- monoclinic Al7GaN8 (Cm, #8): r²SCAN net moment 0.00 μB per atom
- orthorhombic Fe2GeNNa (Cmcm, #63): r²SCAN net moment 0.00 μB per atom